First-principles data

Sr2MgGa3 [Fmmm] by DFT (r2SCAN) -> real part of the relative permittivity at 633 nm -5.3, imaginary permittivity ε″ at 633 nm 19
RbCd4AsP2 [R-3m] by r²SCAN+rVV10 shifted to the HSE06 gap -> calculated absorption onset energy minus bandgap 0.04 eV, absorption threshold for vertical transitions at α = 10 μm⁻¹ 2.03 eV, α_dir(589 nm) 22 per μm, theoretical maximum power conversion efficiency of a 0.5 μm thick solar cell from direct absorption 15.4 %
Ba2Pt6AlSi (barium platinum aluminum silicide) [R-3m, no. 166] by DFT (r2SCAN) -> V_zz at the Ba nucleus -7.65 ×10²¹ V/m², EFG asymmetry parameter η at the Ba site 0.00, absolute value of the nuclear quadrupole coupling constant of barium 43.7 MHz, position of the highest-frequency peak in the barium NQR spectrum 21.8 MHz, V_zz at the Al nucleus -4.63 ×10²¹ V/m², EFG asymmetry parameter η at the Al site 0.00
C6H10N3O6PZn [P-1] by r²SCAN+rVV10 -> N–H nearest-neighbor distance 1.02 angstrom, O–H nearest-neighbor distance 1.03 angstrom, C–H nearest-neighbor distance 1.08 angstrom, C–O nearest-neighbor distance 1.25 angstrom, C–N nearest-neighbor distance 1.33 angstrom, C–C nearest-neighbor distance 1.37 angstrom
La2FeZnN (lanthanum iron zinc nitride) [P4/mmm, no. 123] by DFT (r2SCAN) -> plasma frequency ω_p 2.86 eV, rms Fermi velocity ⟨v_F²⟩^(1/2) 4.35 ×10⁵ m/s, bulk resistivity × electron mean free path 28.4 ×10⁻¹⁶ Ω m², minimum plasma frequency 2.79 eV, Drude plasma energy (maximum over directions) 2.90 eV, resistivity–mean free path product along the best axis 27.1 ×10⁻¹⁶ Ω m²
Cs6H2Br3Cl [C2/m, no. 12] by r²SCAN+rVV10 -> V_zz at the H nucleus -0.012 ×10²¹ V/m², EFG asymmetry parameter η at the H site 0.27, absolute value of the nuclear quadrupole coupling constant of hydrogen 0.0008 MHz, position of the highest-frequency peak in the hydrogen NQR spectrum 0.0007 MHz, V_zz at the Cl nucleus -0.53 ×10²¹ V/m², EFG asymmetry parameter η at the Cl site 0.17
SrAl2Sn2 [I4/mmm] by DFT (r2SCAN) -> heat of formation -0.27 eV atom⁻¹
C15H11Cl2NO2 [P-1, no. 2] by r²SCAN+rVV10 -> heat of formation -0.16 eV atom⁻¹
Ba2SrGeO [P4/mmm, no. 123] by r²SCAN+rVV10 -> reflectivity for light of wavelength 450 nm 37 %, reflectivity for light of wavelength 550 nm 37 %, reflectivity for light of wavelength 633 nm 37 %, reflectivity for light of wavelength 650 nm 38 %
Sr3Th2HfP6 [C2/m] by hybrid DFT (HSE06) -> calculated band gap 0.53 eV
Mo2Se3S [P-6m2, no. 187] by r²SCAN+rVV10 -> elastic shear modulus 36.0 GPa, E 87.8 GPa, Poisson ratio (ν) 0.22, theoretical density 6.39 g/cm^3, inverse volume compressibility 39.0 GPa, elastic anisotropy (universal index) 4.3
Sc5NbRu6 [Immm] by DFT (r2SCAN) -> CIELAB lightness 75, a* coordinate in CIELAB color space 0.00, CIELAB yellow-blue coordinate b* 1, C* 1